Task: estimate the DFT-PBEsol result for SnSi4Ge5 [R3m].
Answer: near-Fermi-level density of states (DOS, window half-width ≈ 0.2 eV) 0.079 states/eV per atom

Q: What does DFT (r2SCAN) give for Cd₃Hg₂SeTe₄ [R3m] ((101̄0) biaxial strain, ε = -2.4%)?
A: The V/N is 33.2 A^3/atom.